r2SCAN+rVV10 gives Ba<sub>6</sub>As<sub>2</sub>PS (P2<sub>1</sub>/c) a magnetic moment of 0.10 μ_B/atom. r2SCAN+rVV10 predicts that InBrF<sub>2</sub> (C2/m) has a per-atom electron population of the occupied F(2p) states of 5.6 and an occupied F 2p band centre relative to the VBM of -3.14 eV. r²SCAN gives Sc<sub>6</sub>Zn<sub>5</sub> (Immm) a formation energy per atom of -0.28 eV/atom. r2SCAN with spin–orbit coupling gives kawazulite (Bi<sub>2</sub>Te<sub>2</sub>Se) a spin splitting of the valence band of 0.00 meV, a valence-band spin-splitting coefficient α of 0.00 eV Å, a conduction band spin-splitting energy of 0.00 meV and a spin-splitting strength α in the conduction band of 0.00 eV Å. r²SCAN gives ScHfZr2 (R3m) an absolute value of the nuclear quadrupole coupling constant of hafnium of 1047 MHz and a highest nuclear quadrupole resonance frequency of hafnium of 224 MHz. r²SCAN predicts that iron monoaluminide (Cmmm) has a formation energy per atom of -0.23 eV/atom. Measurements on FeAl (B2, Pm-3m) find a formation enthalpy of -12.2 kcal/mol. r2SCAN shifted to the HSE06 gap gives Zr<sub>2</sub>Ni<sub>2</sub>GaBi (I-42d) a calculated absorption onset energy minus bandgap of 0.31 eV, an E<sub>onset</sub> (direct absorption, α = 10/μm) of 1.34 eV, an α at 589 nm (direct transitions only) of 46 per μm and a maximum theoretical PV efficiency for a 0.5-micrometer-thick absorber (direct absorption only) of 15.2 %. r2SCAN+rVV10 predicts that Rb<sub>2</sub>HfAs<sub>2</sub>S<sub>6</sub> (P-3) has an n-type DOS effective mass of 5.0 mₑ, an effective density of states for electrons at T = 300 K of 2.8e+20 cm⁻³, an energy of the next conduction band above the lowest one of 0.75 eV, a hole eff. mass of 1.7 mₑ, an effective hole mass for density of states calculations of 7.8 mₑ and a 300 K effective density of valence-band states N<sub>V</sub> of 5.4e+20 cm⁻³.